AM05 run on tetragonal InZn₂ (space group I4/mmm, no. 139) finished: density of states within about 0.2 eV of the Fermi level = 0.278 states/eV per atom